DFT results

With r2SCAN+rVV10 and r2SCAN, we obtain for monoclinic CsSnCl$_{3}$ a strongest infrared line of 163 cm-1, a strongest infrared line's intensity of 329 km/mol, a total infrared intensity of 915 km/mol and a highest polar longitudinal frequency of 287 cm-1.

Calculations on Na$_{2}$Ni$_{3}$(PO$_{4}$)$_{2}$(OH)$_{2}$ (C2/m, No. 12) with r2SCAN+U yield a rms displacement at 298 K (Na, a) of 0.130 Å, a rms displacement at 298 K (Na, b) of 0.219 Å, a rms displacement at 298 K (Na, c) of 0.125 Å, a rms displacement at 298 K (Ni, a) of 0.083 Å, a rms displacement at 298 K (Ni, b) of 0.069 Å and a rms displacement at 298 K (Ni, c) of 0.071 Å.

Calculations on ScGeNbO6 (P42nm) (at 600 K) with r2SCAN yield a lattice thermal conductivity within one 100 nm grain (a) of 4.2 W/(m K), a lattice thermal conductivity within one 100 nm grain (b) of 4.2 W/(m K) and a lattice thermal conductivity within one 100 nm grain (c) of 3.9 W/(m K).

Calculations on ZnInVF$_{6}$ (C2, No. 5) with r2SCAN+U (remark: without LO-TO splitting) yield a top optical phonon of 502 cm-1.

Calculations on CsTl(SO$_{4}$)$_{2}$ (P$\bar{3}$, No. 147) with r2SCAN yield a highest phonon frequency of 1252 cm-1, a mean phonon frequency of 447 cm-1, a Debye temperature of the mean phonon frequency of 858 K, a widest phonon gap of 341 cm-1, a zero point energy of 83.2 meV/atom and an isochoric specific heat at 298 K of 0.385 J/(g K).

Calculations on free carriers (electrons) in wolframite-type MgWO$_{4}$ (P2/c, No. 13) with r2SCAN+SOC yield a highest power factor over relaxation time (300 K) of 8.5 ×10¹⁰ W/(m K² s), a highest power factor over relaxation time (600 K) of 18 ×10¹⁰ W/(m K² s) and a highest power factor over relaxation time (900 K) of 21 ×10¹⁰ W/(m K² s).

With r2SCAN, we obtain for orthorhombic CaZrO$_{3}$ a highest mode slope of 4.7 cm-1/GPa, a highest mode Gruneisen parameter of 1.00, a least Gruneisen parameter of modes from 50 cm-1 of 0.3 and a bulk modulus of 163 GPa. In experiments on it, the bulk modulus is 154 GPa (GdFeO3-type perovskite, isothermal, from high-pressure compression).

Calculations on AuRhF6 (R-3) (at 300 K) with r2SCAN yield a frequency below which heat is carried in 100 nm grains (50%) of 57 cm-1 and a frequency below which heat is carried in 100 nm grains (90%) of 134 cm-1.

Calculations on VOBr (Pmmn, No. 59) (absolute temperature 300 K) with r2SCAN+U+rVV10 yield a frequency below which heat is carried (50%) of 68 cm-1 and a frequency below which heat is carried (90%) of 334 cm-1.

With r2SCAN+rVV10, we obtain for ZrS$_{3}$ (P2$_{1}$/m, No. 11) (absolute temperature 600 K) a median speed (heat carriers along the best direction) of 2.8 km/s and a median lifetime (heat carriers along the best direction) of 8.4 ps.

With r2SCAN+rVV10, we obtain for Ba$_{5}$P$_{3}$H (P6$_{3}$/mcm, No. 193) (remark: has imaginary modes; without LO-TO splitting) a top optical phonon of 644 cm-1.

With r2SCAN, we obtain for Y3MnAlS7 (P6_3) a mean phonon frequency (Y) of 133 cm-1, a mean phonon frequency (Mn) of 150 cm-1, a mean phonon frequency (Al) of 340 cm-1 and a mean phonon frequency (S) of 240 cm-1.

Calculations on ZrSeS$_{2}$ (P2$_{1}$/m, No. 11) with r2SCAN+rVV10 yield a mean phonon frequency (Zr) of 189 cm-1, a mean phonon frequency (Se) of 165 cm-1 and a mean phonon frequency (S) of 246 cm-1.

With r2SCAN, we obtain for CaAg$_{2}$F$_{8}$ (I422, No. 97) an electronic permittivity of 2.74, an ionic permittivity of 2.46, a refractive index of 1.66, a birefringence of 0.084, a reflectance below the gap of 0.061 and an electronic polarisability of 14.0 Å³ per formula unit.

Calculations on free carriers (electrons) in In$_{4}$Se$_{3}$ (Pnnm, No. 58) with r2SCAN+SOC (remark: The undoped crystal's own electrons and holes change the coefficient by 10 μV/K or more up to 10¹⁸ per cm³ at 600 K and up to 10¹⁹ at 900 K, and the second set's often at heavier doping and lower temperature too. Those values hang on the gap, and on giving electrons and holes the same relaxation time. r2SCAN usually makes a gap too narrow. HSE06 gives these bands a gap of 0.59 eV) yield a Seebeck coefficient at 900 K (doping 1e+18 per cm³) of -219 μV/K, a Seebeck coefficient at 900 K (doping 1e+19 per cm³) of -256 μV/K and a Seebeck coefficient at 900 K (doping 1e+20 per cm³) of -139 μV/K.

With r2SCAN+rVV10, we obtain for β-HfNBr (absolute temperature 300 K) a lattice thermal conductivity within one 100 nm grain (a) of 13 W/(m K), a lattice thermal conductivity within one 100 nm grain (b) of 13 W/(m K) and a lattice thermal conductivity within one 100 nm grain (c) of 0.68 W/(m K).

Calculations on BaZrGe$_{3}$O$_{9}$ (P$\bar{6}$c2, No. 188) with r2SCAN (remark: signs depend on the cell's orientation) yield a Pockels coefficient (r22) of -0.95 pm/V.

With r2SCAN, we obtain for BaY$_{2}$ZnO$_{5}$ (Pnma, No. 62) an isochoric specific heat at 298 K of 0.409 J/(g K).

Calculations on CrMo$_{2}$Se$_{4}$S$_{2}$ (Pc, No. 7) (absolute temperature 300 K) with r2SCAN+rVV10 (remark: metallic, and in good metals electrons carry most of the heat; the lattice part leaves out scattering by electrons, so may be too high) yield a lattice thermal conductivity (a) of 1.6 W/(m K), a lattice thermal conductivity (b) of 48 W/(m K) and a lattice thermal conductivity (c) of 45 W/(m K).

Calculations on CsTbSiS$_{4}$ (P2$_{1}$2$_{1}$2$_{1}$, No. 19) with r2SCAN+rVV10 yield a vibrational free energy (50 K) of 40 meV/atom, a vibrational free energy (100 K) of 36 meV/atom, a vibrational free energy (200 K) of 17 meV/atom, a vibrational free energy (298 K) of -12 meV/atom, a vibrational free energy (600 K) of -141 meV/atom and a vibrational free energy (1000 K) of -370 meV/atom.

Calculations on holes in the valence band of CaGeO$_{3}$ (C2/c, No. 15) with r2SCAN+SOC yield a highest power factor over relaxation time (300 K) of 12 ×10¹⁰ W/(m K² s), a highest power factor over relaxation time (600 K) of 16 ×10¹⁰ W/(m K² s) and a highest power factor over relaxation time (900 K) of 17 ×10¹⁰ W/(m K² s).

With r2SCAN, we obtain for PdGa (P2$_{1}$3, No. 198) a resistivity rise at 300 K of 0.35 % per K, a resistivity at 77 K of 2.6 μΩ cm, a resistivity of 8nm wire along best of three axes at 300 K of 34 μΩ cm, a current weighted mean free path at 300 K of 12 nm, a Drude lifetime at 300 K of 15 fs and an electronic thermal conductivity by Wiedemann Franz at 300 K of 50 W/(m K).

Calculations on Mg$_{30}$CdZnO$_{32}$ (P4/mmm, No. 123) with r2SCAN yield a vibrational free energy (50 K) of 72 meV/atom, a vibrational free energy (100 K) of 72 meV/atom, a vibrational free energy (200 K) of 67 meV/atom, a vibrational free energy (298 K) of 56 meV/atom, a vibrational free energy (600 K) of -14 meV/atom and a vibrational free energy (1000 K) of -162 meV/atom.

Calculations on hexagonal GaN with r2SCAN yield a band edge's slope at 300 K (valence edge at a fixed lattice) of 0.14 meV/K, a band edge's zero point shift (valence edge at a fixed lattice) of 104 meV and a band edge's shift at 300 K (valence edge at a fixed lattice) of 129 meV.